## gaseous SiH3(CH2tBu), name: (neopentyl)silane
ωB97M-V without VV10//ωB97X-D3(BJ) results
dipole moment: 0.93 D

## gaseous SiI3N(C(CH3)(NCH3))(CH3)
PBE0-D3(BJ) results
dipole moment: 7.55 D
HOMO energy: -6.57 eV
theoretical HOMO-LUMO gap: 5.02 eV
zero-point energy: 357.1 kJ/mol
standard entropy at 298 K: 532 J/(mol K)

## two-atom system of uncharged N and Ta in free space, sign convention: + for a positive Ta end, state: lowest found
scalar-relativistic r²SCAN results
dipole moment (1.1 Å apart): -0.80 D
dipole moment (1.2 Å apart): 0.45 D
dipole moment (1.3 Å apart): 1.07 D
dipole moment (1.4 Å apart): 2.06 D
dipole moment (1.5 Å apart): 2.91 D

## gaseous W(OH)4, name: tetrahydroxotungsten
ωB97M-V without VV10//ωB97X-D3(BJ) results
dipole moment: 0.04 D

## gaseous MoBr2(CO), name: dibromo(carbonyl)molybdenum
ωB97M-V without VV10//ωB97X-D3(BJ) results
dipole moment: 1.99 D

## gaseous RuH(C2H5)(CH3)Cp(CO)
ωB97X-D3(BJ) results
dipole moment: 2.83 D

## gaseous Ga2(C10H22N2O2)(iPr)4 (C10H22N2O2 has SMILES CC(C)(C)N([O-])CCN([O-])C(C)(C)C), from the crystal with space group P21/c, 4 formula units per primitive cell
rev-vdW-DF2 results
dipole moment: 4.43 D
mean Ga-O bond length: 1.937 Å
mean Ga-C bond length: 2.015 Å
mean Ga-N bond length: 2.145 Å

## two-atom system of uncharged Cl and Sr in free space, sign convention: + for a positive Sr end, state: lowest found
scalar-relativistic r²SCAN results
dipole moment (0.5 Å apart): 1.66 D
dipole moment (0.6 Å apart): 2.31 D
dipole moment (0.7 Å apart): 2.05 D
dipole moment (0.8 Å apart): 1.59 D
dipole moment (0.9 Å apart): 1.27 D
dipole moment (1 Å apart): 0.66 D

## gaseous HfCl, name: hafnium monochloride
ωB97M-V without VV10//ωB97X-D3(BJ) results
dipole moment: 1.99 D

## gaseous Ti(SiH3)Cl3
PBE0-D3(BJ) results
dipole moment: 0.10 D
HOMO energy: -7.94 eV
theoretical HOMO-LUMO gap: 4.64 eV
zero-point energy: 74.6 kJ/mol
standard entropy at 298 K: 394 J/(mol K)
harmonic wavenumber of the strongest infrared band: 819 cm-1

## gaseous SiCl3(StBu), name: (tert-butanethiolato)trichlorosilane
ωB97M-V without VV10//ωB97X-D3(BJ) results
dipole moment: 2.87 D

## gaseous RhH(C2H4)(acac)(NH2), acac: acetylacetonate
ωB97X-D3(BJ) results
dipole moment: 2.06 D

## gaseous Bi(OMe), name: methoxobismuth
ωB97M-V without VV10//ωB97X-D3(BJ) results
dipole moment: 1.73 D

## gaseous TiCp2Me, name: bis(cyclopentadienyl)(methyl)titanium
ωB97M-V without VV10//ωB97X-D3(BJ) results
dipole moment: 1.52 D

## gaseous MoF4Cl2, name: dichlorotetrafluoromolybdenum
ωB97M-V without VV10//ωB97X-D3(BJ) results
dipole moment: 0.00 D

## gaseous Ir(C5Me5)(cod), name: (1,5-cyclooctadiene)(pentamethylcyclopentadienyl)iridium
ωB97M-V without VV10//ωB97X-D3(BJ) results
dipole moment: 2.17 D

## gaseous InFBr2, name: dibromofluoroindium
ωB97M-V without VV10//ωB97X-D3(BJ) results
dipole moment: 1.43 D

## gaseous In(acnac)3, acnac: 4-methylamino-3-penten-2-onato
PBE0-D3(BJ) results
dipole moment: 2.35 D
HOMO energy: -5.65 eV
theoretical HOMO-LUMO gap: 4.91 eV
zero-point energy: 1208.4 kJ/mol
standard entropy at 298 K: 800 J/(mol K)
harmonic wavenumber of the strongest infrared band: 1579 cm-1

## gaseous CrF
PBE0-D3(BJ) results
dipole moment: 4.02 D
HOMO energy: -5.83 eV
theoretical HOMO-LUMO gap: 3.58 eV
zero-point energy: 3.9 kJ/mol
standard entropy at 298 K: 239 J/(mol K)
harmonic wavenumber of the strongest infrared band: 660 cm-1

## gaseous Al(NMe3)2Cl2H, from the crystal with space group Pnma, 4 formula units per primitive cell
rev-vdW-DF2 results
dipole moment: 2.28 D
mean Al-Cl bond length: 2.196 Å
mean Al-N bond length: 2.184 Å

## two-atom system of uncharged Sc and Pb in free space, sign convention: + for a positive Pb end, state: lowest found
scalar-relativistic r²SCAN results
dipole moment (1.3 Å apart): -6.97 D
dipole moment (1.4 Å apart): -6.86 D
dipole moment (1.5 Å apart): -2.94 D
dipole moment (1.6 Å apart): -2.70 D
dipole moment (1.8 Å apart): -2.21 D
dipole moment (2 Å apart): -2.89 D

## two-atom system of uncharged S and Co in free space, sign convention: + for a positive Co end, state: lowest found
scalar-relativistic r²SCAN results
dipole moment (0.2 Å apart): 0.78 D
dipole moment (0.25 Å apart): -4.86 D
dipole moment (0.3 Å apart): -5.23 D
dipole moment (0.35 Å apart): -2.85 D
dipole moment (0.4 Å apart): 1.20 D
dipole moment (0.45 Å apart): 1.36 D

## gaseous Hf2(C5H12N3)6Cl2 (C5H12N3 has SMILES CN(C)C(=[N-])N(C)C), from the crystal with space group P-1, 1 formula unit per primitive cell
rev-vdW-DF2 results
dipole moment: 0.00 D
mean Hf-Cl bond length: 2.509 Å
mean Hf-N bond length: 2.082 Å
mean bridged Hf-Hf distance: 3.386 Å

## gaseous HfH2Cl, name: chlorodihydridohafnium
ωB97M-V without VV10//ωB97X-D3(BJ) results
dipole moment: 0.50 D

## two-atom system of uncharged B and K in free space, sign convention: + for a positive K end, state: lowest found
scalar-relativistic r²SCAN results
dipole moment (2.2 Å apart): 7.59 D

## two-atom system of uncharged Si and Au in free space, sign convention: + for a positive Au end, state: lowest found
scalar-relativistic r²SCAN results
dipole moment (0.25 Å apart): -3.89 D
dipole moment (0.3 Å apart): -4.48 D
dipole moment (0.35 Å apart): -3.58 D
dipole moment (0.4 Å apart): -2.27 D
dipole moment (0.45 Å apart): -1.44 D
dipole moment (0.5 Å apart): -0.66 D

## gaseous Mo(cod)(CO)4, cod: 1,5-cyclooctadiene
PBE0-D3(BJ) results
dipole moment: 5.45 D
HOMO energy: -6.00 eV
theoretical HOMO-LUMO gap: 4.93 eV
zero-point energy: 570.2 kJ/mol
standard entropy at 298 K: 540 J/(mol K)
harmonic wavenumber of the strongest infrared band: 2055 cm-1

## two-atom system of uncharged S and Ba in free space, sign convention: + for a positive Ba end, state: lowest found
scalar-relativistic r²SCAN results
dipole moment (2 Å apart): 5.44 D
dipole moment (2.2 Å apart): 7.71 D

## two-atom system of uncharged Si and Mn in free space, sign convention: + for a positive Mn end, state: lowest found
scalar-relativistic r²SCAN results
dipole moment (1 Å apart): 2.47 D
dipole moment (1.1 Å apart): 2.48 D
dipole moment (1.2 Å apart): 1.54 D
dipole moment (1.3 Å apart): -0.19 D
dipole moment (1.4 Å apart): 0.47 D
dipole moment (1.5 Å apart): 1.08 D

## gaseous TiCp(OMe)3
PBE0-D3(BJ) results
dipole moment: 1.84 D
HOMO energy: -6.84 eV
theoretical HOMO-LUMO gap: 6.23 eV
zero-point energy: 551.2 kJ/mol
standard entropy at 298 K: 526 J/(mol K)
harmonic wavenumber of the strongest infrared band: 1200 cm-1

## gaseous SiCl2F2
PBE0-D3(BJ) results
dipole moment: 0.69 D
HOMO energy: -9.94 eV
theoretical HOMO-LUMO gap: 9.39 eV
zero-point energy: 26.0 kJ/mol
standard entropy at 298 K: 323 J/(mol K)

## gaseous GaCpCl2
PBE0-D3(BJ) results
dipole moment: 2.84 D
HOMO energy: -7.42 eV
theoretical HOMO-LUMO gap: 6.04 eV
zero-point energy: 225.7 kJ/mol
standard entropy at 298 K: 398 J/(mol K)
harmonic wavenumber of the strongest infrared band: 792 cm-1